Calculated properties

a-SiO₂ with an OH site density of 4.1 sites/nm², reaction O-H* + MoO2Br2 → O-MoO2Br* + HBr at a full inhibitor layer of acetic acid (bound by AcOH + OH* → C2H3O2* + H2O; 3.4 per nm²), 1.45 nm² cell; r2SCAN+rVV10 (remark: not checked against measurements; one patch of a glass that a learned potential made; the slab has a lower form); transition-state energy (relative to the separated reactants): 0.63 eV; activation barrier (from the adsorbed state): 1.52 eV; shift of the transition-state energy by the inhibitor (inhibited less uninhibited surface, each at its best site): 0.68 eV; reaction energy (from the separated reactants to the adsorbed products): -0.30 eV; reaction energy (from the separated reactants to the separated products): 0.05 eV
amorphous Si3N4 with 4.3 NH2 and 4.3 NH per nm², reaction [C11H19O2]* + RuO4 → [C11H19O2]O2RuO2* at a full inhibitor layer of 2,2,6,6-tetramethyl-3,5-heptanedione (enol) (bound by Hthd + NH2* → C11H19O2* + NH3; 1.7 per nm²), 1.16 nm² cell; rev-vdW-DF2//r2SCAN+rVV10 (remark: not checked against measurements; its edge-sharing tetrahedra may be unusually reactive; one patch of a glass that a learned potential made; the slab has a lower form); transition-state energy (relative to the separated reactants): 0.66 eV; reaction energy (from the separated reactants to the adsorbed products): -0.35 eV
clean Ru(0001), reaction RuCp2 → C10H9Ru* + H* (by C-H scission; RuCp2 = bis(cyclopentadienyl)ruthenium) at a full inhibitor layer of acetic acid (bound by AcOH → C2H3O2* + ½ H2; 7.6 per nm²), 1.57 nm² cell; r2SCAN+rVV10 (remark: not checked against measurements; from a constrained structure, not a true saddle; the inhibitors move aside, over an unknown barrier); transition-state energy (relative to the separated reactants): 5.96 eV; activation barrier (from the adsorbed state): 6.34 eV; shift of the transition-state energy by the inhibitor (inhibited less uninhibited surface, each at its best site): 8.04 eV
bare W(110), reaction Ru(EtCp)2 → C14H17Ru* + H* (by C-H scission; Ru(EtCp)2 = bis(ethylcyclopentadienyl)ruthenium) at a full inhibitor layer of butylphosphonic acid (bound by BuPO3H2 → PC4H10O3* + ½ H2; 5.4 per nm²), less one molecule per cell,, 1.48 nm² cell; optB88-vdW//r2SCAN+rVV10 (remark: not checked against measurements; an unconfirmed saddle; the reference layer relaxed to a lower form); transition-state energy (relative to the separated reactants): 1.40 eV; activation barrier (from the adsorbed state): 2.16 eV; shift of the transition-state energy by the inhibitor (inhibited less uninhibited surface, each at its best site): 4.52 eV
a-HfO₂ with an OH site density of 6.7 sites/nm², reaction O-H* + MoO2Cl2 → O-MoO2Cl* + HCl at a full inhibitor layer of trimethoxy(propyl)silane (bound by Si(nPr)(OMe)3 + H* → SiC5H13O2* + CH4O; 2.5 per nm²), 1.19 nm² cell; r2SCAN+rVV10 (remark: not checked against measurements; from a constrained structure, not a true saddle; one patch of a glass that a learned potential made); transition-state energy (relative to the separated reactants): 0.48 eV; activation barrier (from the adsorbed state): 0.88 eV; shift of the transition-state energy by the inhibitor (inhibited less uninhibited surface, each at its best site): 1.60 eV